DFT results

| Crystal | System | Functional | Remark | κ_lat perpendicular to c at 300 K [W/(m·K)] | c-axis lattice thermal conductivity κ_L at 300 K [W/(m·K)] |
|---|---|---|---|---|---|
| 4H-silicon carbide | Fe_C center, 4H polytype, quasi-cubic (k) C site, q = +1, 1 unpaired electron, Fe relaxed off-site into an interstitial-plus-vacancy-like configuration, no free-carrier scattering, 1×10²⁰ cm⁻³ | PBEsol (partly with r2SCAN force constants) + T-matrix and Boltzmann transport | the same calculation in r2SCAN missed its lab check on dopants that give free carriers; the defect's scattering is probably a little low; leaves out scattering by the defect's spin or reorientation; may not be converged in the phonon mesh; from a small supercell, whose images affect the defect strongly | 123 | 114 |